Simulation summary

MgV4S8 (space group F-43m) by r²SCAN -> largest spin moment on one atom 1.491 μB
Sc2I3 (space group C2/m), Ti substituting for Sc (TiSc) (4-fold site), 8.33% Ti by r2SCAN+D3(BJ) -> net spin moment of the cell 1 μB, largest spin moment on one atom 1.133 μB
Ti2Pd2InSb (space group Fdd2), neutral Ti interstitial, 24-atom cell, from the pure elements by r2SCAN+D3(BJ)-ATM (remark: doubtful: it includes the strain energy of another functional's geometry) -> defect formation energy 0.22 eV
NbWMo2Si8 (space group P4/mmm), neutral Si vacancy (next to 4 Mo, 1 Nb and 5 Si), 48-atom cell by PBEsol -> density of states within about 0.4 eV of the Fermi level 0.293 states/eV per atom
tungsten digermanide (WGe2) (space group I4/mmm), Pt substituting for W (PtW), 1 in 9 by SCAN+rVV10 (remark: doubtful: it includes the strain energy of another functional's geometry) -> substitution energy 0.97 eV
Ni5Si (space group Pmmn) by HSE03 -> calculated band gap 0.00 eV
Ca2Ru3O10 (space group C2/m) by GAM (remark: doubtful: it includes the strain energy of another functional's geometry) -> energy of formation -1.08 eV/atom
Sc2Zr2O7 (space group C2/m), (110)-oriented surface, 10.6 Å film by HSE06 (remark: doubtful: the cells may differ in a second way, such as a distortion that only some of them made, so their differences needn't come from the stated change) -> calculated smallest direct gap 5.580 eV